DFT results

crystal, space group, method, remark, net magnetization [μ_B/atom]
orthorhombic Hf₂TiO₅, "Pnma, #62", r2SCAN+U, -, 0.00
monoclinic ScGaHfO₅, "C2/c, #15", DFT (r2SCAN), -, 0.00
rhombohedral InGa₂AlO₆, "R3, #146", r2SCAN+rVV10, -, 0.00
monoclinic La₂TbTiO₆, "P2₁/c, #14", r2SCAN+U, 4f moments left out; the magnetic order is undecided, 0.10
cubic SrTa₂H₇, "Fd-3m, #227", DFT (r2SCAN), -, 0.00
hexagonal RuSb, "P6₃/mmc, #194", r2SCAN+rVV10, -, 0.00
monoclinic Ru₃AlSb₄, "Pm, #6", r2SCAN+rVV10, -, 0.00
Bi2Cu2Se5, R-3m, r2SCAN+rVV10, -, 0.00
HfAgIn, F-43m, DFT (r2SCAN), -, 0.00
Ni2TeS2, Pbcn, r2SCAN+rVV10, the magnetic order is undecided, 0.00
orthorhombic HfFeCu₂, "Pmmn, #59", DFT (r2SCAN), -, 0.45
orthorhombic NaHgBi, "Pnma, #62", r2SCAN+rVV10, -, 0.00
monoclinic Y₆CrGe, "Pm, #6", DFT (r2SCAN), -, 0.23
cubic RbBaLuIrO₆, "F-43m, #216", DFT (r2SCAN), -, 0.00
LaRuF7, P212121, r2SCAN+rVV10, the magnetic order is undecided, 0.00
V2SiSe5, Cm, r2SCAN+rVV10, the magnetic order is undecided, 0.38
tetragonal Fe₄Pd, "I4/mmm, #139", DFT (r2SCAN), the magnetic order is undecided, 0.00
trigonal Ni₁₂Al₁₁Si, "P3, #143", DFT (r2SCAN), -, 0.00
tetragonal YNi₂C₂, "P4/nmm, #129", DFT (r2SCAN), the magnetic order is undecided, 0.02
Ba2CoO4, P21/c, r2SCAN+U, -, 0.00
orthorhombic UReO₆, "P2₁2₁2₁, #19", r2SCAN+rVV10, -, 0.00
Th3HfO8, Pm-3m, DFT (r2SCAN), -, 0.00
Ga3Al10O17, R-3m, DFT (r2SCAN), the magnetic order is undecided, 0.03
monoclinic Gd₂RuO₅, "C2/m, #12", r2SCAN+rVV10, the magnetic order is undecided, 0.00